Ti4NiCd4 (space group I4/mmm) was studied in DFT-r2SCAN, where its volume equals 17.8 Å^3/atom.
KSm3Cu8Si8 (space group P4/mmm) was studied in DFT-r2SCAN, where its volume equals 16.3 Å^3/atom.
Mg13Mn17O48 (space group P-1) was studied in r²SCAN+U, where its volume equals 10.2 Å^3/atom.
Mg12Cd4Se15 (space group I-43m, cubic) was studied in DFT-r2SCAN, where its volume equals 26.2 Å^3/atom.
Within DFT-r2SCAN, LaRh (space group Cmcm, orthorhombic) is found to have a volume of 23.6 Å^3/atom.
Ca3Ga (space group Pnma) was studied in DFT-r2SCAN, where its volume equals 33.5 Å^3/atom.
Within DFT-r2SCAN, NbVAl2Si2 (space group C2) is found to have a volume of 14.7 Å^3/atom.
Within r²SCAN+rVV10, Ba4C7 (space group P212121, orthorhombic) is found to have a volume of 21.0 Å^3/atom.
Li7Ge2B3O12 (space group P-4, tetragonal) was studied in B3LYP, where its volume equals 8.8 Å^3/atom.
(SF6)(F2) (space group P-1, triclinic) was studied in r²SCAN+rVV10, where its volume equals 12.9 Å^3/atom.
Tl11AgSr12Br24Cl12 (space group Cm) was studied in r²SCAN+rVV10, where its volume equals 32.8 Å^3/atom.
Within vdW-DF-cx, BiSb4Te2 (space group R-3m) is found to have a volume of 31.3 Å^3/atom.
Within DFT-r2SCAN, Rh2InPb3 (space group Fmm2, orthorhombic) is found to have a volume of 21.5 Å^3/atom.
Li3Zn4NbS8 (space group P-4, tetragonal) was studied in DFT-r2SCAN, where its volume equals 20.5 Å^3/atom.
Within DFT-r2SCAN, LiMgB13C (space group Ima2, orthorhombic) is found to have a volume of 7.3 Å^3/atom.
Within HSEsol, Mg20BeSe21 (space group P1) is found to have a volume of 25.4 Å^3/atom.
LiIn5Se4S4 (space group F-43m) was studied in r²SCAN+rVV10, where its volume equals 23.7 Å^3/atom.
Within r²SCAN+U, PtTi2O6 (space group P42/mnm, tetragonal) is found to have a volume of 10.6 Å^3/atom.
TaMo2C3 (space group P63/mmc, hexagonal) was studied in DFT-r2SCAN, where its volume equals 10.6 Å^3/atom.
Sr7Pd17 (space group P-43m, cubic) was studied in DFT-r2SCAN, where its volume equals 19.7 Å^3/atom.
ordered Mg0.75Cd0.25S (space group Pm-3m, cubic) was studied in r²SCAN+rVV10, where its volume equals 18.2 Å^3/atom.
SrTi3O7 (space group I-4m2, tetragonal) was studied in DFT-r2SCAN, where its volume equals 11.5 Å^3/atom.
Within r²SCAN+rVV10, ordered In2Se0.5S2.5 (space group Pmmn, orthorhombic) is found to have a volume of 24.3 Å^3/atom.
Within DFT-r2SCAN, YZrOs4 (space group P63mc, hexagonal) is found to have a volume of 17.3 Å^3/atom.
ReCoAu2Al3 (space group Cmcm, orthorhombic) was studied in DFT-r2SCAN, where its volume equals 14.3 Å^3/atom.
Within r²SCAN+rVV10, BaY2SiO3N2 (space group I4cm, tetragonal) is found to have a volume of 13.2 Å^3/atom.
Within r²SCAN+rVV10, Nb5Ge3C (space group P63/mcm, hexagonal) is found to have a volume of 15.2 Å^3/atom.
Within DFT-r2SCAN, CoPt2Zn (space group P4/mmm, tetragonal) is found to have a volume of 13.9 Å^3/atom.
LaV2CP2 (space group P4/mmm, tetragonal) was studied in DFT-r2SCAN, where its volume equals 14.8 Å^3/atom.
Within r²SCAN+rVV10, YGaO3 (space group Pnma) is found to have a volume of 12.2 Å^3/atom.
TlTe2 (space group Pnnm, orthorhombic) was studied in r²SCAN+rVV10, where its volume equals 32.9 Å^3/atom.
SnGe9 (space group I-4) was studied in r²SCAN+rVV10, where its volume equals 23.7 Å^3/atom.